Computed values

formula & symmetry & case & functional & remark & result \\
\hline
Ca2LaTaO6 & R-3 & - & DD-RSH-CAM+SOC & - & calculated band gap 6.69 eV \\
yttrium gold arsenide (YAu$_5$As) & P4/mmm & with the lattice vectors of YPt$_5$As & r²SCAN & - & N(E) within ~0.2 eV of E$_F$ 0.382 states/eV per atom \\
indium phosphide (InP) & - & under biaxial strain of -0.75% in the (110) plane & GFN1-xTB (tight binding) & - & strain energy per atom 1.032 meV/atom; half-trace of the in-plane stress tensor (compression negative) -0.841 GPa \\
SrLa$_2$Se$_2$F$_4$ & I4/mmm & with the lattice vectors of SrLa$_2$S$_2$F$_4$ & GW (G0W0 from HSE06) & - & calculated minimum direct energy gap 2.979 eV \\
Ba3Mg2Cu2As4 & P-3m1 & - & evGW@r2SCAN & - & calculated minimum direct energy gap 1.159 eV \\
Na$_2$GeMoN$_4$ & I$\bar{4}$ & uniaxially strained by +0.8% along [001] & r²SCAN & - & low-frequency dielectric constant 12.4 \\
KPH$_2$ & Imm2 & - & SOGGA & - & E$_f$ -0.24 eV per atom \\
lithium yttrium lutetium antimonide (Li$_6$YLuSb$_4$) & C2/m & - & r²SCAN & - & avg. NN distance at the Sb site (10 neighbors) 2.996 Å \\
Hg2Cd2SSeTe2 & Amm2 & - & HSE & - & mean atomic volume 31.3 Å^3/atom \\
MgHgC4N4S4 & I-4 & on the lattice of CdHgC4N4S4 & HSE & - & calculated band gap 3.54 eV \\
Sc-Pt-Ag compound Sc$_2$PtAg & P4/mmm & with the lattice vectors of Sc$_2$NiAg & HSE & - & calculated band gap 0.00 eV \\
potassium lithium zinc selenide (KLiZnSe$_2$) & I$\bar{4}$m2 & - & SOGGA & - & E$_f$ -1.01 eV per atom \\
alpha-O & C2/m & - & r2SCAN+D3(BJ) & - & lowest zone-centre optic mode frequency (negative when imaginary) 32.90 cm-1 \\
silver fluoride (AgF$_2$) & P2$_1$/c & under biaxial strain of -0.5% in the (001) plane & GGA-PBEsol & - & N(E) within ~0.2 eV of E$_F$ 0.441 states/eV per atom; strain energy per atom 0.061 meV/atom; half-trace of the in-plane stress tensor (compression negative) -0.131 GPa \\
Y$_2$C$_3$N$_6$ & C2/m & under biaxial strain of -3% in the (001) plane & r²SCAN & without LO-TO splitting & highest-frequency Γ mode without LO–TO splitting 2127 cm-1 \\
Rb$_2$VBr$_4$I$_2$ & C2/m & - & HSE & doubtful: the cell isn't fully relaxed & mean atomic volume 36.1 Å^3/atom \\
Ba2S3 & Cmc21 & - & r²SCAN & - & ω$_{max}$(Γ) of the simulation cell 431.7 cm-1 \\
Sr$_2$AuO$_2$F & R$\bar{3}$m & - & r²SCAN & - & theoretical density 6.107 g/cm^3; mean nearest-neighbor separation 2.264 Å; cell length a 4.006 Å; lattice parameter c 24.84 Å; avg. NN distance at the F site (12 neighbors) 2.964 Å \\
Ba-Pd compound BaPd$_2$ & P6/mmm & - & HSE & - & elastic Debye temperature θ$_D$ 171.8 K \\
BaLi2P2Sr & P-3m1 & - & GGA-PBEsol & - & mean atomic volume 23.0 Å^3/atom \\
RbLi2H3 & Immm & - & r²SCAN & doubtful & electron band mass 0.50 mₑ \\
hafnium selenide (Hf$_3$Se$_2$) & I4/mmm & uniaxially strained by +1% along [110] & rVV10 & - & mean atomic volume 22.1 Å^3/atom \\
Li$_3$ClBr$_2$ & Imm2 & - & HSE & - & calculated band gap 6.29 eV \\
Sr-La compound SrLa & P4/nmm & - & GGA-PBEsol & - & ρλ perpendicular to the c-axis 14.69 10⁻¹⁶ Ω m²; out-of-plane (c-axis) ρλ product 63.15 10⁻¹⁶ Ω m²; VRH Poisson's ratio 0.261; polycrystalline P-wave velocity 2.699 km/s; polycrystalline shear wave velocity 1.536 km/s; elastic Debye temperature θ$_D$ 146.3 K \\